First-principles data

| formula | case | functional | remark | separation of the closest atomic planes of layers 1 and 2 (numbered bottom to top) [angstrom] | separation of the closest atomic planes of layers 2 and 3 (numbered bottom to top) [angstrom] | separation of the closest atomic planes of layers 3 and 4 (numbered bottom to top) [angstrom] | separation of the closest atomic planes of layers 4 and 5 (numbered bottom to top) [angstrom] | separation of the closest atomic planes of layers 5 and 6 (numbered bottom to top) [angstrom] |
|---|---|---|---|---|---|---|---|---|
| 6-layer stack of BN in Ab Ca Bc Ca Ab Bc stacking | stacking sequence read from the bottom up, capital letters denote anions | rev-vdW-DF2 | not checked against measurements | 3.272 | 3.258 | 3.257 | 3.261 | 3.272 |